DFT results

Nb3O2Te4 (C2/m)
functional: r2SCAN+rVV10
remark: the magnetic order is undecided
maximum local magnetic moment: 0.15 Bohr magnetons
saturation magnetization: 0.00 T
unsigned degree of spin polarisation at EF: 0.00 %
FM stabilisation energy against the most favourable competing order: -1 meV per magnetic atom

Sr2FeIrO6 (P-1)
functional: r2SCAN
maximum local magnetic moment: 3.80 Bohr magnetons
saturation magnetization: 0.67 T
unsigned degree of spin polarisation at EF: 100 %
FM stabilisation energy against the most favourable competing order: 26 meV per magnetic atom

Y5Si4 (P21/c)
functional: r2SCAN
maximum local magnetic moment: 0.08 Bohr magnetons
saturation magnetization: 0.02 T
unsigned degree of spin polarisation at EF: 23 %

ZrVO4 (P2/c)
functional: r2SCAN+rVV10
remark: the magnetic order is undecided
maximum local magnetic moment: 0.76 Bohr magnetons
saturation magnetization: 0.19 T
FM stabilisation energy against the most favourable competing order: -1 meV per magnetic atom

Mn5Ga6 (C2/m)
functional: r2SCAN
maximum local magnetic moment: 3.54 Bohr magnetons
saturation magnetization: 0.00 T
unsigned degree of spin polarisation at EF: 0.00 %

TiIr3Al2 (P-3m1)
functional: r2SCAN
remark: the magnetic order is undecided
maximum local magnetic moment: 0.30 Bohr magnetons
saturation magnetization: 0.13 T
unsigned degree of spin polarisation at EF: 73 %
FM stabilisation energy against the most favourable competing order: 3 meV per magnetic atom

Hf2TaMn3 (P63/mmc)
functional: r2SCAN
maximum local magnetic moment: 2.87 Bohr magnetons
saturation magnetization: 0.00 T
unsigned degree of spin polarisation at EF: 0.00 %
FM stabilisation energy against the most favourable competing order: -45 meV per magnetic atom

Y7ZrSi8O28 (P1)
functional: r2SCAN
remark: the magnetic order is undecided
maximum local magnetic moment: 0.41 Bohr magnetons
saturation magnetization: 0.02 T
FM stabilisation energy against the most favourable competing order: 0.0 meV per magnetic atom

LiFe47Ge16 (I4/mmm)
functional: r2SCAN
maximum local magnetic moment: 2.76 Bohr magnetons
saturation magnetization: 1.81 T
unsigned degree of spin polarisation at EF: 2 %
FM stabilisation energy against the most favourable competing order: 65 meV per magnetic atom

Co2SiO4 (Imma)
functional: r2SCAN
maximum local magnetic moment: 2.57 Bohr magnetons
saturation magnetization: 0.00 T
FM stabilisation energy against the most favourable competing order: -50 meV per magnetic atom
observed: Co2SiO4 (Pnma): ordered moment = 3.35 μB (single crystal, for Co, 2.5 K, Co2 (4c) site, neutron diffraction)

dhcp Sm
functional: r2SCAN
remark: 4f moments left out; the magnetic order is undecided
maximum local magnetic moment: 0.16 Bohr magnetons
saturation magnetization: 0.00 T
unsigned degree of spin polarisation at EF: 0.00 %
FM stabilisation energy against the most favourable competing order: -3 meV per magnetic atom
observed: Sm (rhombohedral, R-3m): ordered moment = 0.1 μB (for Sm)

VNiGe (Pnma)
functional: r2SCAN
maximum local magnetic moment: 1.72 Bohr magnetons
saturation magnetization: 0.00 T
unsigned degree of spin polarisation at EF: 0.00 %
FM stabilisation energy against the most favourable competing order: -109 meV per magnetic atom

Zr2MoO6 (P-1)
functional: HSE06
remark: the magnetic order is undecided
maximum local magnetic moment: 1.10 Bohr magnetons
saturation magnetization: 0.00 T

Al2VO5 (Cmcm)
functional: r2SCAN+U
remark: the magnetic order is undecided
maximum local magnetic moment: 0.79 Bohr magnetons
saturation magnetization: 0.15 T
FM stabilisation energy against the most favourable competing order: 0.0 meV per magnetic atom

Sr2NiTaO6 (I4/m)
functional: r2SCAN
remark: the magnetic order is undecided
maximum local magnetic moment: 0.91 Bohr magnetons
saturation magnetization: 0.10 T
unsigned degree of spin polarisation at EF: 100 %
FM stabilisation energy against the most favourable competing order: 0.0 meV per magnetic atom

Sc6CoBi2 (P-62m)
functional: r2SCAN+rVV10
maximum local magnetic moment: 1.11 Bohr magnetons
saturation magnetization: 0.19 T
unsigned degree of spin polarisation at EF: 41 %
FM stabilisation energy against the most favourable competing order: 56 meV per magnetic atom

Cu2MgV2O8 (P-1)
functional: r2SCAN+U
maximum local magnetic moment: 0.67 Bohr magnetons
saturation magnetization: 0.00 T
FM stabilisation energy against the most favourable competing order: -1 meV per magnetic atom

W3Fe3C (Fd-3m)
functional: revTPSS
maximum local magnetic moment: 0.95 Bohr magnetons
saturation magnetization: 0.00 T
unsigned degree of spin polarisation at EF: 0.00 %
FM stabilisation energy against the most favourable competing order: -6 meV per magnetic atom

CrCd16Sn15As24P8 (P1)
functional: r2SCAN+rVV10
maximum local magnetic moment: 2.43 Bohr magnetons
saturation magnetization: 0.00 T
FM stabilisation energy against the most favourable competing order: -3 meV per magnetic atom

Ca3V2O7 (Cmc21)
functional: r2SCAN+U
maximum local magnetic moment: 0.77 Bohr magnetons

Ca24Co5InO36 (P-3)
functional: HSE06
remark: the magnetic order is undecided
maximum local magnetic moment: 1.81 Bohr magnetons
saturation magnetization: 0.06 T

PbMg7Ni16O32 (C2)
functional: r2SCAN+U
maximum local magnetic moment: 1.62 Bohr magnetons
saturation magnetization: 0.37 T
FM stabilisation energy against the most favourable competing order: 2 meV per magnetic atom

Ba24Hf5MoO36 (P-3)
functional: r2SCAN
remark: the magnetic order is undecided
maximum local magnetic moment: 1.01 Bohr magnetons
saturation magnetization: 0.02 T
FM stabilisation energy against the most favourable competing order: 0.0 meV per magnetic atom

RhRuO4 (Cmmm)
functional: r2SCAN
maximum local magnetic moment: 0.38 Bohr magnetons
saturation magnetization: 0.00 T
unsigned degree of spin polarisation at EF: 0.00 %
FM stabilisation energy against the most favourable competing order: -13 meV per magnetic atom